Relaxed structures from a DFT study of interstitial O near the interface of SiO2 on GaN(1-100)

They can include metastable forms and reference structures, such as a clean host or a free molecule. Learned potentials proposed many of the starting structures, and made any amorphous part.

A periodic cell (Ga80H4N80O71Si35), relaxed in r2SCAN:
270
Lattice="12.7344 0 0 0 10.3688 0 -0.7418 0.9081 25.2844" pbc="T T T"
N 10.866 4.673 0.405
Ga 10.896 2.7 0.569
N 1.378 4.73 0.646
N 4.544 4.842 0.578
Ga 10.917 7.905 0.618
Ga 1.38 8.024 0.628
N 10.845 9.86 0.621
N 1.466 10.011 0.59
Ga 1.393 2.776 0.655
N 7.675 4.6 0.672
Ga 7.717 8.009 0.66
Ga 4.58 2.883 0.772
Ga 4.536 8.066 0.799
N 4.614 10.016 0.804
Ga 7.721 2.689 0.919
N 7.688 9.982 0.872
Ga 12.464 5.401 1.449
Ga 12.513 0.217 1.472
N 12.505 2.167 1.55
Ga 9.308 5.346 1.519
Ga 6.139 5.422 1.624
Ga 2.951 5.467 1.572
N 9.316 7.294 1.588
N 12.525 7.352 1.573
Ga 9.339 0.194 1.693
Ga 2.983 0.278 1.678
N 9.394 2.138 1.699
N 2.974 2.227 1.659
N 2.915 7.408 1.671
N 6.141 7.366 1.666
Ga 6.14 0.262 1.814
N 6.099 2.201 1.805
N 12.497 4.768 3.327
Ga 12.507 2.807 3.39
N 2.965 4.798 3.412
N 9.328 4.76 3.39
Ga 9.322 7.957 3.422
Ga 12.516 7.99 3.401
N 12.525 9.955 3.351
Ga 2.963 2.844 3.482
Ga 9.364 2.808 3.493
N 6.131 4.795 3.467
Ga 2.935 8.015 3.493
Ga 6.132 7.992 3.506
N 9.339 9.915 3.496
N 2.967 9.972 3.482
Ga 6.139 2.846 3.582
N 6.137 9.941 3.586
Ga 1.351 0.238 4.347
Ga 10.956 0.212 4.346
Ga 1.346 5.414 4.317
Ga 10.931 5.403 4.311
N 10.928 7.351 4.328
Ga 4.536 0.238 4.448
Ga 7.76 0.22 4.425
N 1.355 2.192 4.357
N 4.533 2.194 4.442
N 7.766 2.179 4.422
N 10.956 2.167 4.38
Ga 4.534 5.435 4.39
Ga 7.75 5.412 4.363
N 1.348 7.365 4.384
N 4.52 7.381 4.436
N 7.735 7.355 4.384
Ga 1.373 2.822 6.197
Ga 7.766 2.826 6.247
Ga 10.944 2.819 6.206
N 1.372 4.777 6.17
N 4.552 4.792 6.229
N 7.749 4.778 6.206
N 10.929 4.771 6.162
Ga 1.365 8.005 6.215
Ga 7.718 8.004 6.216
Ga 10.914 7.997 6.155
N 1.38 9.96 6.186
N 7.75 9.956 6.247
N 10.949 9.952 6.187
Ga 4.556 2.836 6.26
Ga 4.516 8.009 6.288
N 4.547 9.958 6.266
N -0.209 2.179 7.123
N 2.958 2.182 7.135
Ga 2.945 5.425 7.14
Ga 6.161 5.423 7.14
Ga 9.352 5.414 7.118
Ga 12.513 5.401 7.107
N 9.323 7.364 7.074
N 12.499 7.351 7.071
Ga -0.198 10.601 7.113
Ga 9.361 10.605 7.115
N 6.168 2.191 7.152
N 9.362 2.188 7.153
N 6.126 7.375 7.174
Ga 2.951 10.594 7.155
Ga 6.154 10.602 7.154
N 2.907 7.38 7.252
N -0.215 4.751 8.947
Ga 9.31 8.024 8.89
Ga 12.452 8.01 8.869
N -0.176 9.957 8.942
N 9.367 9.981 8.944
Ga -0.195 2.809 8.956
Ga 2.989 2.825 8.959
Ga 6.195 2.843 8.98
Ga 9.37 2.834 8.995
N 2.975 4.787 8.97
N 6.185 4.798 8.983
N 9.368 4.776 8.961
Ga 6.121 8.017 9.019
N 2.99 9.956 8.988
N 6.172 9.966 8.981
Ga 2.893 8.025 9.136
N 10.867 7.352 9.74
N 1.402 2.152 9.843
N 7.757 7.366 9.846
Ga 10.975 10.628 9.84
N 4.6 2.191 9.864
N 7.775 2.213 9.938
N 10.962 2.209 9.926
Ga 1.356 5.382 9.901
Ga 4.575 5.443 9.883
Ga 7.798 5.412 9.908
Ga 10.954 5.416 9.907
Ga 1.417 10.545 9.935
Ga 4.587 10.597 9.912
Ga 7.776 10.627 9.863
N 1.116 7.31 10.005
N 4.513 7.396 10.024
N 0.416 7.349 11.4
Ga 11.202 8.017 11.499
Ga 1.493 2.828 11.628
Ga 7.929 8.031 11.634
N 11.059 9.96 11.642
Ga 4.655 2.876 11.659
N 1.502 4.767 11.71
N 4.658 4.835 11.693
N 4.655 9.978 11.733
N 7.845 9.979 11.669
Ga 7.816 2.852 11.796
Ga 11.049 2.875 11.773
N 7.89 4.796 11.766
N 11.035 4.833 11.792
N 1.57 9.996 11.772
Ga 4.666 8.05 11.888
N 3.078 2.259 12.54
N -0.062 2.109 12.589
N 9.444 2.159 12.629
Ga 6.265 5.399 12.648
N 6.385 7.355 12.611
N 9.586 7.442 12.583
Ga -0.094 10.544 12.561
Ga 9.46 10.588 12.55
N 6.199 2.158 12.709
Ga -0.03 5.367 12.748
Ga 3.072 5.449 12.668
Ga 1.479 8.209 12.704
Ga 6.259 10.561 12.657
Ga 3.11 10.674 12.728
Ga 9.461 5.46 12.78
N 3.264 7.411 13.239
H 9.452 2.42 13.619
O 0.334 6.814 13.908
O 0.137 9.242 13.935
Si 0.15 2.676 14.236
Si 3.019 2.908 14.175
O -0.237 4.211 14.212
O 6.113 4.427 14.177
O 2.979 4.493 14.179
Si 9.465 8.18 14.203
O 6.24 9.561 14.189
O 9.492 9.779 14.158
H 3.037 10.254 14.194
Si 5.886 2.854 14.317
Si 6.546 7.992 14.254
O 9.282 5.132 14.573
O 1.645 2.318 14.792
O 4.4 2.398 14.832
O 8.038 7.672 14.819
Si -0.371 7.951 14.834
O 5.425 7.083 15.002
Si 3.842 7.471 14.982
O 10.779 7.689 15.005
O 11.921 1.69 15.082
O 6.82 2.155 15.404
O 3.904 8.898 15.781
O 2.97 6.462 15.892
O 10.141 3.235 16.086
Si 9.29 4.613 16.093
O 0.229 8.069 16.301
Si 11.294 2.21 16.474
O 7.864 4.121 16.687
Si 7.25 2.646 16.884
O 10.735 0.918 17.254
O 8.143 1.379 17.296
O 9.827 5.614 17.254
O -0.333 2.984 17.353
Si 3.811 9.164 17.387
Si 2.789 6.368 17.51
O 2.567 10.205 17.472
Si 0.167 7.587 17.845
O 1.227 6.362 17.946
O 6.145 2.834 18.037
O 3.45 7.735 18.067
Si 9.405 0.979 18.172
O 3.514 5.076 18.155
O 5.08 9.651 18.285
O 11.471 7.172 18.391
Si 10.112 6.36 18.657
O 0.586 8.864 18.711
Si 1.552 10.142 18.732
O 0.664 1.082 18.841
Si 0.312 2.643 18.794
O 9.21 9.904 18.791
O 1.604 3.535 18.972
O 8.911 7.366 19.069
O 9.568 2.184 19.244
Si 3.071 4.023 19.319
O 4.051 2.751 19.438
Si 5.647 2.52 19.536
Si 8.648 8.785 19.793
Si 5.683 9.818 19.813
O 6.016 1.022 19.983
O 12.011 2.968 19.979
O 10.362 5.43 19.972
O 7.058 8.979 20.001
O 2.51 9.956 19.994
Si 10.617 2.33 20.471
O 6.294 3.475 20.679
O 3.053 4.733 20.763
O 3.201 7.314 20.751
O 10.903 0.823 20.95
Si 3.12 8.906 21.042
O 4.688 9.369 21.03
O 8.096 5.306 21.197
O 5.407 5.896 21.156
O 9.502 8.942 21.179
Si 9.677 4.96 21.367
Si 3.797 5.985 21.428
O 9.946 3.362 21.518
Si 6.583 4.824 21.512
O 12.092 8.902 21.791
Si 10.74 9.816 21.785
O 2.071 8.986 22.255
O 10.312 5.653 22.723
Si 0.583 9.199 22.839
O 3.426 5.919 23.018
O 6.54 4.685 23.136
O 0.321 10.796 23.124
O 10.517 10.356 23.29
O 2.634 0.88 23.811
O 8.212 11.031 23.794
O 8.234 6.538 23.905
O 5.429 11.087 23.863
Si 9.839 6.41 24.089
O 5.601 6.85 24.119
Si 1.097 1.254 24.245
Si 6.838 5.84 24.225
O 0.496 8.351 24.204
Si 9.751 0.998 24.256
O 10.117 2.56 24.342
O 0.776 2.816 24.341
Si 4.004 6.66 24.324
O 10.395 7.877 24.337
H 7.035 8.723 24.437
Si 6.866 1.176 24.514
Si 4.029 1.304 24.477
O 4.066 2.901 24.514
O 3.457 8.142 24.509
O 6.983 2.75 24.627
H 0.666 5.992 24.969

A periodic cell (Ga80H4N80O71Si35), relaxed in r2SCAN:
270
Lattice="12.7344 0 0 0 10.3688 0 -0.7418 0.9081 25.2844" pbc="T T T"
N 10.9 4.691 0.421
Ga 10.915 2.717 0.59
N 4.58 4.83 0.619
Ga 10.942 7.923 0.643
Ga 1.402 8.031 0.605
N 10.862 9.877 0.635
N 1.474 10.021 0.594
Ga 1.413 2.784 0.677
N 7.719 4.6 0.696
N 1.403 4.737 0.663
Ga 7.752 8.005 0.684
Ga 4.603 2.873 0.794
Ga 4.559 8.049 0.796
N 4.632 10.004 0.819
Ga 7.743 2.688 0.941
N 7.709 9.974 0.895
Ga 12.53 0.226 1.488
Ga 9.345 5.352 1.544
Ga 12.49 5.413 1.469
N 12.522 2.176 1.568
Ga 6.177 5.416 1.645
Ga 2.976 5.469 1.588
N 9.353 7.3 1.621
N 12.557 7.365 1.584
Ga 9.358 0.199 1.714
Ga 2.996 0.272 1.685
N 9.416 2.143 1.721
N 2.991 2.223 1.676
N 2.93 7.411 1.669
N 6.171 7.36 1.673
Ga 6.159 0.256 1.828
N 6.121 2.195 1.826
N 12.515 4.775 3.346
Ga 12.521 2.813 3.408
N 2.98 4.801 3.429
N 9.358 4.763 3.416
Ga 12.541 7.997 3.418
N 12.538 9.961 3.366
Ga 2.977 2.845 3.495
Ga 9.384 2.811 3.515
N 6.163 4.792 3.487
Ga 2.952 8.015 3.496
Ga 6.173 7.99 3.511
Ga 9.364 7.96 3.459
N 9.364 9.917 3.517
N 2.976 9.972 3.492
Ga 6.16 2.843 3.599
N 6.161 9.938 3.601
Ga 1.361 5.42 4.335
Ga 10.956 5.409 4.343
Ga 1.362 0.24 4.362
Ga 4.552 0.24 4.446
Ga 7.783 0.218 4.443
Ga 10.974 0.213 4.373
N 1.367 2.196 4.373
N 4.547 2.194 4.449
N 7.786 2.177 4.44
N 10.973 2.169 4.406
Ga 4.558 5.433 4.394
Ga 7.779 5.412 4.385
N 1.365 7.371 4.407
N 4.555 7.378 4.41
N 7.776 7.356 4.412
N 10.969 7.358 4.386
Ga 1.371 2.828 6.211
Ga 10.952 2.82 6.231
N 1.372 4.784 6.188
N 4.57 4.788 6.234
N 7.774 4.776 6.226
N 10.948 4.776 6.196
Ga 1.379 8.01 6.243
Ga 4.567 8.01 6.248
Ga 7.776 8.001 6.248
Ga 10.968 7.998 6.231
N 1.377 9.965 6.205
N 10.963 9.952 6.216
Ga 4.564 2.835 6.265
Ga 7.779 2.823 6.263
N 4.558 9.96 6.261
N 7.774 9.952 6.265
N 2.96 2.191 7.137
Ga -0.208 5.419 7.146
Ga 2.96 5.423 7.131
Ga 6.177 5.419 7.146
Ga 2.96 10.606 7.145
Ga 6.164 10.601 7.146
Ga 9.376 10.595 7.15
N -0.205 2.182 7.151
N 6.174 2.189 7.155
N 9.368 2.182 7.177
Ga 9.368 5.41 7.151
N -0.188 7.371 7.208
N 2.972 7.375 7.172
N 6.167 7.369 7.156
N 9.379 7.362 7.155
Ga -0.197 10.595 7.151
Ga -0.217 2.83 8.976
Ga 2.971 2.837 8.959
Ga 6.178 2.836 8.983
Ga 9.354 2.824 9.017
N -0.216 4.787 8.99
N 2.96 4.792 8.968
N 6.182 4.788 8.988
N 9.362 4.774 8.993
Ga 2.994 8.02 9.01
Ga 6.171 8.01 8.992
Ga 9.384 8.003 8.986
N -0.195 9.953 8.986
N 2.969 9.966 8.973
N 6.158 9.959 8.965
N 9.364 9.958 8.981
Ga -0.169 8.007 9.064
N 1.379 2.177 9.848
N 4.576 2.184 9.853
N 7.751 2.204 9.945
N 10.944 2.18 9.933
Ga 1.373 5.437 9.921
Ga 4.567 5.435 9.871
Ga 7.78 5.397 9.938
N 7.784 7.351 9.871
Ga 1.391 10.593 9.909
Ga 4.565 10.596 9.886
Ga 7.746 10.617 9.86
Ga 10.955 10.594 9.902
Ga 10.935 5.39 9.964
N 1.446 7.392 10.037
N 4.578 7.388 9.956
N 10.963 7.351 9.974
Ga 1.375 2.844 11.637
Ga 4.562 2.851 11.652
N 1.328 4.802 11.727
N 4.553 4.801 11.675
Ga 7.78 8.027 11.661
N 10.939 9.938 11.721
N 1.412 9.959 11.736
N 4.549 9.964 11.7
N 7.718 9.971 11.653
Ga 7.72 2.834 11.807
Ga 10.943 2.804 11.777
N 10.878 4.741 11.799
N 7.788 4.774 11.801
Ga 4.658 8.027 11.818
Ga 10.878 8.004 11.791
Ga 1.708 8.086 11.88
N 2.965 2.231 12.514
N -0.157 2.085 12.615
N 9.334 2.134 12.64
Ga 6.141 5.373 12.649
N 6.276 7.321 12.623
Ga 9.312 10.58 12.579
N 6.098 2.143 12.715
Ga 2.96 5.421 12.659
N 9.284 7.428 12.734
Ga -0.199 10.471 12.706
Ga 2.995 10.636 12.711
Ga 6.142 10.551 12.654
Ga -0.263 5.263 12.808
Ga 9.34 5.435 12.836
N 3.256 7.373 13.055
N 12.006 7.145 13.172
O 0.765 7.204 13.172
H 9.361 2.398 13.628
Si 2.907 2.861 14.161
O 2.877 4.448 14.16
O 6.001 4.412 14.184
O 6.031 9.531 14.166
O 9.044 9.819 14.179
H 2.889 10.258 14.173
Si 0.05 2.67 14.257
Si 5.772 2.84 14.323
O -0.204 4.244 14.3
Si 6.323 7.962 14.269
Si 9.112 8.23 14.333
O -0.325 9.535 14.275
O 9.503 5.065 14.617
Si 11.926 8.07 14.703
O 1.538 2.249 14.779
O 4.289 2.355 14.817
Si 3.623 7.497 14.863
O 5.188 7.059 14.976
O 7.747 7.622 14.961
O 11.683 1.814 15.071
O 10.397 7.902 15.221
O 6.702 2.161 15.422
O 3.684 8.934 15.666
O 2.776 6.498 15.813
O -0.011 7.341 15.883
Si 9.406 4.697 16.18
O 7.936 4.139 16.529
Si 11.381 2.234 16.6
O 10.397 3.479 16.561
Si 7.294 2.703 16.82
O 8.251 1.463 17.144
O 0.047 2.675 17.262
O 9.711 5.828 17.294
Si 3.891 9.169 17.274
O 10.78 0.994 17.438
Si 2.754 6.431 17.451
Si 0.055 7.601 17.483
O 0.385 9.184 17.607
O 2.791 10.3 17.653
O 3.621 7.71 17.942
O 1.233 6.603 17.979
O 5.282 9.627 17.995
O 6.308 2.962 18.057
O 3.395 5.097 18.103
Si 9.352 1.04 18.204
O 11.472 7.339 18.359
Si 1.443 10.001 18.5
Si 10.122 6.516 18.69
Si 0.433 2.507 18.82
O 9.02 9.975 18.789
O 0.843 0.98 19.111
O 1.621 3.5 19.13
O 8.897 7.453 19.175
O 9.39 2.194 19.344
O 4.136 2.802 19.322
Si 3.101 4.034 19.304
Si 5.721 2.562 19.497
Si 5.624 9.851 19.593
O 11.924 2.93 19.741
O 1.835 9.001 19.682
O 6.039 1.024 19.825
Si 8.539 8.868 19.847
O 10.439 5.559 19.979
O 6.926 8.979 20.054
Si 10.59 2.355 20.425
O 4.306 9.575 20.519
O 6.344 3.424 20.729
O 3.178 4.676 20.776
Si 2.92 8.773 20.834
O 10.918 0.868 20.932
O 3.324 7.232 20.887
O 8.173 5.281 21.187
O 5.506 5.853 21.217
O 9.42 9.073 21.212
Si 9.77 5.025 21.359
O 10.09 3.439 21.507
Si 6.68 4.777 21.544
Si 3.904 5.894 21.506
O 12.063 8.952 21.78
Si 10.719 9.879 21.784
O 2.07 9.128 22.152
O 10.365 5.712 22.735
Si 0.587 9.266 22.792
O 3.499 5.795 23.086
O 0.322 10.855 23.112
O 6.662 4.662 23.169
O 10.536 10.411 23.295
O 2.64 0.883 23.836
O 8.223 11.035 23.813
O 8.276 6.572 23.932
O 5.44 11.068 23.88
Si 9.882 6.442 24.107
O 5.639 6.823 24.134
Si 6.897 5.838 24.247
O 0.552 8.407 24.158
Si 9.758 1.024 24.275
Si 1.105 1.276 24.253
O 10.106 2.588 24.36
O 0.795 2.84 24.358
Si 4.045 6.619 24.354
O 10.438 7.909 24.361
Si 6.874 1.163 24.537
Si 4.041 1.296 24.493
O 4.088 2.891 24.536
O 3.479 8.098 24.51
H 7.075 8.717 24.461
O 6.975 2.736 24.659
H 0.691 5.988 24.983

A periodic cell (Ga80H4N80O71Si35, charge -1, net moment 1 μB), relaxed in r2SCAN:
270
Lattice="12.7344 0 0 0 10.3688 0 -0.7418 0.9081 25.2844" pbc="T T T"
N 10.883 4.685 0.395
Ga 10.912 2.715 0.58
N 1.393 4.733 0.643
N 4.562 4.847 0.57
Ga 10.932 7.913 0.626
Ga 1.394 8.026 0.639
N 10.862 9.871 0.618
N 1.486 10.012 0.589
Ga 1.41 2.778 0.655
N 7.697 4.604 0.67
Ga 7.75 8.014 0.667
Ga 4.599 2.887 0.773
Ga 4.556 8.069 0.811
N 4.633 10.02 0.807
Ga 7.744 2.694 0.926
N 7.71 9.989 0.873
Ga 12.531 0.221 1.48
N 12.522 2.172 1.549
Ga 9.331 5.352 1.53
Ga 12.48 5.405 1.457
Ga 6.162 5.426 1.624
Ga 2.968 5.467 1.574
N 9.344 7.3 1.607
N 12.538 7.358 1.578
Ga 9.361 0.199 1.706
Ga 3 0.281 1.684
N 9.413 2.143 1.706
N 2.991 2.23 1.656
N 2.932 7.409 1.672
N 6.172 7.37 1.66
Ga 6.162 0.265 1.818
N 6.119 2.204 1.802
N 12.514 4.769 3.329
Ga 12.524 2.808 3.396
N 2.985 4.799 3.411
N 9.355 4.76 3.395
Ga 9.361 7.957 3.449
Ga 12.534 7.992 3.416
N 12.541 9.955 3.353
Ga 2.979 2.845 3.484
Ga 9.385 2.809 3.505
N 6.161 4.794 3.462
Ga 2.955 8.013 3.5
Ga 6.177 7.991 3.505
N 9.365 9.915 3.503
N 2.983 9.971 3.484
Ga 6.162 2.845 3.583
N 6.165 9.94 3.585
Ga 1.363 5.414 4.321
Ga 10.955 5.403 4.328
Ga 1.366 0.235 4.355
Ga 4.559 0.238 4.442
Ga 7.785 0.216 4.436
Ga 10.977 0.209 4.363
N 1.371 2.191 4.356
N 4.553 2.191 4.433
N 7.786 2.175 4.424
N 10.976 2.165 4.39
Ga 4.562 5.432 4.381
Ga 7.778 5.41 4.371
N 1.364 7.366 4.395
N 4.562 7.377 4.404
N 7.776 7.354 4.404
N 10.963 7.352 4.374
Ga 1.381 2.822 6.198
Ga 10.958 2.815 6.218
N 1.383 4.777 6.173
N 4.586 4.782 6.215
N 7.78 4.772 6.211
N 10.953 4.77 6.181
Ga 1.387 8.003 6.234
Ga 4.577 8.005 6.247
Ga 7.78 7.996 6.246
Ga 10.969 7.994 6.22
N 10.967 9.948 6.205
N 1.387 9.958 6.195
Ga 4.576 2.829 6.252
Ga 7.784 2.819 6.252
N 7.777 9.947 6.256
N 4.571 9.955 6.256
N -0.196 2.177 7.136
N 2.972 2.18 7.121
Ga -0.199 5.412 7.128
Ga 2.977 5.418 7.11
Ga 6.188 5.414 7.138
Ga 9.374 5.407 7.136
Ga -0.188 10.591 7.137
Ga 2.97 10.596 7.14
Ga 6.173 10.594 7.15
Ga 9.379 10.591 7.138
N 6.183 2.182 7.15
N 9.374 2.178 7.165
N -0.186 7.363 7.185
N 2.982 7.369 7.165
N 6.175 7.364 7.161
N 9.384 7.358 7.152
Ga 2.991 2.822 8.941
N 2.995 4.777 8.941
Ga -0.202 2.824 8.961
Ga 6.193 2.827 8.979
Ga 9.363 2.821 9.003
N -0.199 4.781 8.977
N 6.203 4.78 8.982
N 9.375 4.771 8.982
Ga -0.16 8 9.036
Ga 3.002 8.01 9.011
Ga 6.181 8.001 9.002
Ga 9.397 8.001 8.985
N -0.186 9.949 8.973
N 2.985 9.956 8.971
N 6.171 9.951 8.975
N 9.367 9.955 8.97
N 1.398 2.158 9.83
N 4.591 2.171 9.853
N 7.766 2.196 9.948
N 10.955 2.185 9.92
Ga 1.412 5.437 9.864
Ga 4.59 5.426 9.861
Ga 7.798 5.393 9.933
Ga 10.947 5.405 9.935
N 7.801 7.346 9.883
Ga 1.403 10.569 9.904
Ga 4.576 10.581 9.892
Ga 7.761 10.607 9.869
Ga 10.958 10.596 9.877
N 1.449 7.384 10.007
N 4.583 7.376 9.965
N 10.979 7.359 9.968
Ga 1.422 2.839 11.604
Ga 4.583 2.834 11.649
N 1.431 4.789 11.665
N 4.597 4.791 11.671
Ga 7.817 8.015 11.675
N 1.409 9.939 11.745
N 4.556 9.949 11.716
N 7.744 9.96 11.673
N 10.947 9.957 11.694
Ga 7.741 2.825 11.806
Ga 10.956 2.829 11.752
N 7.823 4.769 11.803
N 10.912 4.773 11.789
Ga 4.613 8.011 11.827
Ga 10.974 8.02 11.796
Ga 1.519 8.015 11.901
N 2.985 2.212 12.519
N 9.362 2.137 12.641
N -0.135 2.151 12.588
Ga -0.16 5.305 12.64
Ga 3.015 5.415 12.639
N 6.28 7.315 12.625
Ga -0.199 10.555 12.633
Ga 9.342 10.575 12.592
N 6.116 2.125 12.717
Ga 6.177 5.359 12.651
N -0.111 7.256 12.671
N 9.373 7.418 12.733
Ga 6.156 10.528 12.66
Ga 2.989 10.604 12.71
Ga 9.373 5.429 12.833
N 3.135 7.383 13.078
H 9.397 2.416 13.624
O 2.939 4.453 14.149
O 0.17 7.297 14.13
Si 0.067 2.783 14.211
Si 2.927 2.865 14.153
O -0.139 4.367 14.197
O 6.039 4.389 14.19
O 6.068 9.518 14.187
O 9.128 9.788 14.198
H 2.888 10.249 14.185
Si 5.789 2.818 14.32
Si 6.352 7.946 14.271
Si 9.211 8.197 14.333
O 12.252 9.818 14.267
O 9.418 5.042 14.63
O 1.53 2.315 14.771
O 4.301 2.348 14.824
O 5.169 7.058 14.947
Si 3.601 7.515 14.876
O 7.806 7.606 14.934
Si 12.068 8.431 15.008
O 11.653 2.023 15.05
O 10.547 7.861 15.173
O 6.711 2.109 15.412
O 3.727 8.916 15.742
O 2.684 6.531 15.778
Si 9.307 4.717 16.198
O -0.001 8.399 16.455
Si 11.392 2.381 16.592
O 7.874 4.087 16.587
O 10.351 3.574 16.654
Si 7.281 2.619 16.828
O 8.281 1.398 17.122
O 0.043 2.867 17.258
O 9.556 5.897 17.279
O 10.852 1.085 17.396
Si 2.548 6.408 17.398
Si 3.679 9.158 17.358
O 2.45 10.216 17.506
O 0.993 6.448 17.858
Si 0.005 7.736 17.925
O 3.249 5.094 18.022
O 3.285 7.719 17.995
Si 9.42 0.983 18.148
O 6.269 2.793 18.057
O 4.959 9.606 18.285
O 11.309 7.334 18.482
O 9.23 9.85 18.642
Si 9.977 6.472 18.722
Si 0.337 2.651 18.83
Si 1.529 10.161 18.839
O 0.555 8.886 18.898
O 0.695 1.115 19.081
O 4.019 2.837 19.215
O 1.507 3.611 19.277
Si 3.018 4.09 19.28
O 8.773 7.4 19.256
O 9.335 2.044 19.373
Si 5.588 2.571 19.492
O 11.777 3.029 19.693
Si 8.608 8.902 19.79
Si 5.585 9.855 19.802
O 5.807 1.069 19.992
O 10.309 5.457 19.953
O 7.033 9.163 19.962
O 2.585 9.979 20.019
Si 10.533 2.331 20.428
O 6.176 3.534 20.66
O 3.225 4.759 20.721
O 3.199 7.322 20.721
O 11.022 0.89 20.942
Si 3.126 8.901 21.071
O 4.701 9.332 21.078
O 8.09 5.26 21.215
O 5.479 6.013 21.173
O 9.469 9.13 21.155
Si 9.679 4.972 21.369
Si 3.865 6.04 21.418
O 9.969 3.379 21.515
Si 6.564 4.846 21.52
O 12.068 8.916 21.8
Si 10.764 9.896 21.776
O 2.045 8.953 22.252
O 10.33 5.679 22.707
Si 0.566 9.193 22.849
O 3.463 5.953 22.998
O 6.497 4.688 23.139
O 0.344 10.794 23.125
O 10.544 10.42 23.28
O 2.656 0.873 23.806
O 8.228 11.046 23.791
O 8.242 6.509 23.875
O 5.449 11.093 23.866
Si 9.847 6.42 24.085
O 5.623 6.871 24.13
Si 1.119 1.25 24.25
Si 6.843 5.837 24.228
O 0.481 8.347 24.213
Si 9.761 1.026 24.265
O 10.116 2.589 24.345
O 0.798 2.813 24.338
Si 4.026 6.676 24.326
O 10.371 7.901 24.327
H 7.099 8.723 24.445
Si 6.884 1.184 24.52
Si 4.046 1.305 24.482
O 4.075 2.902 24.513
O 3.472 8.156 24.509
O 7 2.76 24.628
H 0.679 5.999 24.968
